DFT results

Formula & Space group & Theory & Result \\
\hline
Al2SbAs & Pmn21 & DFT-PBEsol & density 4.011 g/cm³; mean distance to the nearest neighbour 2.510 Å; lattice constant a 4.189 Å; lattice constant b 8.399 Å; lattice constant c 5.899 Å; mean distance from Sb to its 4 nearest neighbours 2.649 Å \\
GaAl3Be2O8 & Pm & DFT-PBE & density 3.245 g/cm³; mean distance to the nearest neighbour 1.722 Å; lattice constant a 7.629 Å; lattice constant b 2.976 Å; lattice constant c 7.641 Å; β of the conventional cell 118.9 ° \\
PbCsBr2Cl & P4/mmm & DFT (LDA) & density 4.794 g/cm³; mean distance to the nearest neighbour 3.063 Å; lattice constant a 5.799 Å; lattice constant c 5.515 Å; mean distance from Br to its 2 nearest neighbours 2.899 Å; mean distance from Cl to its 2 nearest neighbours 2.758 Å \\
Sc3LaGe4Si4 & C222 & DFT-PBE & density 4.718 g/cm³; mean distance to the nearest neighbour 2.570 Å; lattice constant a 5.395 Å; lattice constant b 16.38 Å; lattice constant c 5.391 Å; mean distance from La to its 12 nearest neighbours 3.212 Å \\
BiSb3SeSTe4 & Cm & PBE+D3(BJ) & density 6.686 g/cm³; mean distance to the nearest neighbour 2.958 Å; lattice constant a 19.66 Å; lattice constant b 4.190 Å; lattice constant c 7.263 Å; β of the conventional cell 96.96 ° \\
Na3AgSb4Se7S & Cm & DFT-PBEsol & density 5.332 g/cm³; mean distance to the nearest neighbour 2.802 Å; lattice constant a 14.09 Å; lattice constant b 8.101 Å; lattice constant c 8.216 Å; β of the conventional cell 124.0 ° \\
Sn2Au7Rb2Cs2 & R3m & DFT-r2SCAN & density 8.441 g/cm³; mean distance to the nearest neighbour 2.958 Å; lattice constant a 6.897 Å; lattice constant c 29.41 Å; mean distance from Cs to its 17 nearest neighbours 3.953 Å; mean distance from Rb to its 17 nearest neighbours 3.951 Å \\
SnLi2GeN2O2 & Pc & DFT-PBEsol & density 4.600 g/cm³; mean distance to the nearest neighbour 1.866 Å; lattice constant a 5.175 Å; lattice constant b 6.624 Å; lattice constant c 5.587 Å; β of the conventional cell 90.08 ° \\
TiNbLi2 & P4/mmm & DFT-PBEsol & density 4.301 g/cm³; mean distance to the nearest neighbour 2.687 Å; mean distance from Nb to its 8 nearest neighbours 2.687 Å; mean distance from Ti to its 8 nearest neighbours 2.687 Å \\
Nb2Ta2Sr5O15 & P-3m1 & DFT-PBEsol & density 6.455 g/cm³; mean distance to the nearest neighbour 2.050 Å; lattice constant a 5.639 Å; lattice constant c 11.45 Å; mean distance from Sr to its 12 nearest neighbours 2.827 Å \\
sodium metaantimonite & C2/c & DFT-PBE & density 4.539 g/cm³; mean distance to the nearest neighbour 2.085 Å; lattice constant a 7.552 Å; lattice constant b 7.776 Å; lattice constant c 5.628 Å; β of the conventional cell 128.5 ° \\
SnZn2SiN4 & Pc & DFT-r2SCAN & density 5.863 g/cm³; mean distance to the nearest neighbour 1.857 Å; lattice constant a 5.259 Å; lattice constant b 5.550 Å; lattice constant c 8.333 Å; β of the conventional cell 129.0 ° \\
NbTaHf2Te8 & C2/m & r²SCAN+D3(BJ) & density 8.039 g/cm³; mean distance to the nearest neighbour 2.819 Å; lattice constant a 13.22 Å; lattice constant b 7.621 Å; lattice constant c 9.462 Å; β of the conventional cell 134.3 ° \\
Mg2Be4P3N & Cm & DFT-PBEsol & density 2.528 g/cm³; mean distance to the nearest neighbour 2.055 Å; lattice constant a 13.13 Å; lattice constant b 3.507 Å; lattice constant c 5.986 Å; β of the conventional cell 114.0 ° \\
Pb3MgAg4Pt4 & Pmm2 & DFT (LDA) & density 13.80 g/cm³; mean distance to the nearest neighbour 2.792 Å; lattice constant a 5.401 Å; lattice constant b 5.523 Å; lattice constant c 7.496 Å; mean distance from Pb to its 16 nearest neighbours 3.218 Å \\
TiHf2N3 & Immm & DFT-PBEsol & density 11.51 g/cm³; mean distance to the nearest neighbour 2.193 Å; lattice constant a 3.127 Å; lattice constant b 4.411 Å; lattice constant c 9.348 Å; mean distance from Hf to its 6 nearest neighbours 2.211 Å \\
Al3GaN2As2 & Cmm2 & DFT-PBE & density 4.179 g/cm³; mean distance to the nearest neighbour 2.108 Å; lattice constant a 7.024 Å; lattice constant b 7.270 Å; lattice constant c 5.112 Å; mean distance from Al to its 2 nearest neighbours 1.984 Å \\
Nb2TaGe6 & C222 & DFT-PBE & density 9.010 g/cm³; mean distance to the nearest neighbour 2.688 Å; lattice constant a 5.002 Å; lattice constant b 8.667 Å; lattice constant c 6.824 Å; mean distance from Ta to its 10 nearest neighbours 2.815 Å \\
Sn3GeSi4C8 & R3m & DFT-PBEsol & density 5.268 g/cm³; mean distance to the nearest neighbour 1.936 Å; lattice constant a 6.563 Å; lattice constant c 16.15 Å; mean distance from Sn to its 4 nearest neighbours 2.110 Å; mean distance from Ge to its 4 nearest neighbours 1.994 Å \\
Li3PSe2S2 & Fmm2 & DFT-PBE & density 2.618 g/cm³; mean distance to the nearest neighbour 2.271 Å; lattice constant a 8.166 Å; lattice constant b 8.205 Å; lattice constant c 10.37 Å; mean distance from S to its nearest neighbour 2.075 Å \\
AlGa2InP4 & C2 & DFT-PBEsol & density 3.936 g/cm³; mean distance to the nearest neighbour 2.383 Å; lattice constant a 7.859 Å; lattice constant b 22.14 Å; lattice constant c 5.552 Å; β of the conventional cell 135.0 ° \\
ZnCd3S4 & P-43m & DFT-PBEsol & density 4.735 g/cm³; mean distance to the nearest neighbour 2.408 Å; lattice constant a 5.710 Å; mean distance from Cd to its 4 nearest neighbours 2.520 Å; mean distance from Zn to its 4 nearest neighbours 2.340 Å \\
TaNa3Sb2O9 & P-3m1 & DFT (LDA) & density 5.935 g/cm³; mean distance to the nearest neighbour 2.110 Å; lattice constant a 5.520 Å; lattice constant c 6.759 Å; mean distance from Ta to its 6 nearest neighbours 1.953 Å; mean distance from Sb to its 6 nearest neighbours 1.950 Å \\
Nb6CN2 & P-31m & DFT-r2SCAN & density 8.079 g/cm³; mean distance to the nearest neighbour 2.169 Å; lattice constant a 5.341 Å; lattice constant c 4.972 Å; mean distance from Nb to its 3 nearest neighbours 2.172 Å \\